{"formula": "Sc3CoCu2", "sg": "Cmmm", "xc": "DFT-r2SCAN", "partial DOS of Sc 3d states at E_F per eV and Sc atom": 0.70, "partial DOS of Co 3d states at E_F per eV and Co atom": 0.26, "partial DOS of Cu 3d states at E_F per eV and Cu atom": 0.13}
{"formula": "La12AgAl3", "sg": "P4/mmm", "xc": "DFT-r2SCAN", "partial DOS of La 5d states at E_F per eV and La atom": 1.28, "partial DOS of La 4f states at E_F per eV and La atom": 0.13, "partial DOS of Ag 4d states at E_F per eV and Ag atom": 0.094, "partial DOS of Al 3p states at E_F per eV and Al atom": 0.59}
{"formula": "Mg3VIr4", "sg": "P4/mmm", "xc": "DFT-r2SCAN", "partial DOS of V 3d states at E_F per eV and V atom": 1.50, "partial DOS of Ir 5d states at E_F per eV and Ir atom": 0.49}
{"formula": "Y2FeC4", "sg": "Ibam", "xc": "DFT-r2SCAN", "partial DOS of Y 4d states at E_F per eV and Y atom": 0.023, "partial DOS of Fe 3d states at E_F per eV and Fe atom": 0.065, "partial DOS of C 2p states at E_F per eV and C atom": 0.015}
{"formula": "MgNiPt6", "sg": "P4/mmm", "xc": "DFT-r2SCAN", "partial DOS of Ni 3d states at E_F per eV and Ni atom": 1.29, "partial DOS of Pt 5d states at E_F per eV and Pt atom": 0.85}
{"formula": "Sm3Co2Ge3", "sg": "Cmcm", "xc": "DFT-r2SCAN", "partial DOS of Sm 5d states at E_F per eV and Sm atom": 0.31, "partial DOS of Co 3d states at E_F per eV and Co atom": 0.54, "partial DOS of Ge 4s states at E_F per eV and Ge atom": 0.011, "partial DOS of Ge 4p states at E_F per eV and Ge atom": 0.16}
{"formula": "PdPtZn6", "sg": "P4/mmm", "xc": "DFT-r2SCAN", "partial DOS of Pd 4d states at E_F per eV and Pd atom": 0.15, "partial DOS of Pt 5d states at E_F per eV and Pt atom": 0.19, "partial DOS of Zn 3d states at E_F per eV and Zn atom": 0.007}
{"formula": "Ca8Pd2Cu", "sg": "Cm", "xc": "DFT-r2SCAN", "partial DOS of Ca 3d states at E_F per eV and Ca atom": 0.50, "partial DOS of Pd 4d states at E_F per eV and Pd atom": 0.074, "partial DOS of Cu 3d states at E_F per eV and Cu atom": 0.044}
{"formula": "Cu4Au3Zn2", "sg": "P-1", "xc": "DFT-r2SCAN", "partial DOS of Cu 3d states at E_F per eV and Cu atom": 0.093, "partial DOS of Au 5d states at E_F per eV and Au atom": 0.070, "partial DOS of Zn 3d states at E_F per eV and Zn atom": 0.007}
{"formula": "La2MgGa", "sg": "Cmcm", "xc": "DFT-r2SCAN", "partial DOS of La 5d states at E_F per eV and La atom": 0.92, "partial DOS of La 4f states at E_F per eV and La atom": 0.10, "partial DOS of Ga 4s states at E_F per eV and Ga atom": 0.042, "partial DOS of Ga 4p states at E_F per eV and Ga atom": 0.43}
{"formula": "Cr3N", "sg": "C2221", "xc": "DFT-r2SCAN", "partial DOS of Cr 3d states at E_F per eV and Cr atom": 0.45, "partial DOS of N 2p states at E_F per eV and N atom": 0.046}
{"formula": "Li4La3Ge4", "sg": "Immm", "xc": "DFT-r2SCAN", "partial DOS of La 5d states at E_F per eV and La atom": 0.39, "partial DOS of La 4f states at E_F per eV and La atom": 0.063, "partial DOS of Ge 4s states at E_F per eV and Ge atom": 0.008, "partial DOS of Ge 4p states at E_F per eV and Ge atom": 0.38}
{"formula": "Fe6CoGe", "sg": "R-3m", "xc": "DFT-r2SCAN", "partial DOS of Fe 3d states at E_F per eV and Fe atom": 0.56, "partial DOS of Co 3d states at E_F per eV and Co atom": 0.12, "partial DOS of Ge 4s states at E_F per eV and Ge atom": 0.048, "partial DOS of Ge 4p states at E_F per eV and Ge atom": 0.27}
{"formula": "La8P3S5", "sg": "R-3m", "xc": "r2SCAN+rVV10", "partial DOS of La 5d states at E_F per eV and La atom": 0.49, "partial DOS of La 4f states at E_F per eV and La atom": 0.093, "partial DOS of P 3p states at E_F per eV and P atom": 0.059, "partial DOS of S 3p states at E_F per eV and S atom": 0.047}
{"formula": "Y2Ru2Zn15", "sg": "R-3m", "xc": "DFT-r2SCAN", "partial DOS of Y 4d states at E_F per eV and Y atom": 0.49, "partial DOS of Ru 4d states at E_F per eV and Ru atom": 0.77, "partial DOS of Zn 3d states at E_F per eV and Zn atom": 0.007}
{"formula": "Ba3Rh4Sb4", "sg": "Immm", "xc": "r2SCAN+rVV10", "partial DOS of Ba 5d states at E_F per eV and Ba atom": 0.38, "partial DOS of Rh 4d states at E_F per eV and Rh atom": 0.84, "partial DOS of Sb 5s states at E_F per eV and Sb atom": 0.028, "partial DOS of Sb 5p states at E_F per eV and Sb atom": 0.56}
{"formula": "Nb4ZnC3", "sg": "P63/mmc", "xc": "DFT-r2SCAN", "partial DOS of Nb 4d states at E_F per eV and Nb atom": 0.25, "partial DOS of Zn 3d states at E_F per eV and Zn atom": 0.012, "partial DOS of C 2p states at E_F per eV and C atom": 0.029}
{"formula": "Sr2RuZn6", "sg": "P-3m1", "xc": "DFT-r2SCAN", "partial DOS of Sr 4d states at E_F per eV and Sr atom": 0.67, "partial DOS of Ru 4d states at E_F per eV and Ru atom": 0.90, "partial DOS of Zn 3d states at E_F per eV and Zn atom": 0.009}
{"formula": "Y2RuCu", "sg": "Fm-3m", "xc": "DFT-r2SCAN", "partial DOS of Y 4d states at E_F per eV and Y atom": 0.54, "partial DOS of Ru 4d states at E_F per eV and Ru atom": 0.43, "partial DOS of Cu 3d states at E_F per eV and Cu atom": 0.095}
{"formula": "Ti6Pd5Au", "sg": "Immm", "xc": "DFT-r2SCAN", "partial DOS of Ti 3d states at E_F per eV and Ti atom": 1.11, "partial DOS of Pd 4d states at E_F per eV and Pd atom": 0.28, "partial DOS of Au 5d states at E_F per eV and Au atom": 0.14}
{"formula": "NdTe2", "sg": "P4/nmm", "xc": "r2SCAN+rVV10", "partial DOS of Nd 5d states at E_F per eV and Nd atom": 0.13, "partial DOS of Te 5s states at E_F per eV and Te atom": 0.011, "partial DOS of Te 5p states at E_F per eV and Te atom": 0.19}
{"formula": "PdPt2Zn3", "sg": "P4/mmm", "xc": "DFT-r2SCAN", "partial DOS of Pd 4d states at E_F per eV and Pd atom": 0.12, "partial DOS of Pt 5d states at E_F per eV and Pt atom": 0.13, "partial DOS of Zn 3d states at E_F per eV and Zn atom": 0.008}
{"formula": "BaYAu2Sb2", "sg": "P-3m1", "xc": "r2SCAN+rVV10", "partial DOS of Ba 5d states at E_F per eV and Ba atom": 0.71, "partial DOS of Y 4d states at E_F per eV and Y atom": 1.18, "partial DOS of Au 5d states at E_F per eV and Au atom": 0.050, "partial DOS of Sb 5s states at E_F per eV and Sb atom": 0.009, "partial DOS of Sb 5p states at E_F per eV and Sb atom": 0.20}
{"formula": "SrMnC", "sg": "P4/nmm", "xc": "r2SCAN+rVV10", "partial DOS of Sr 4d states at E_F per eV and Sr atom": 0.21, "partial DOS of Mn 3d states at E_F per eV and Mn atom": 0.39, "partial DOS of C 2p states at E_F per eV and C atom": 0.068}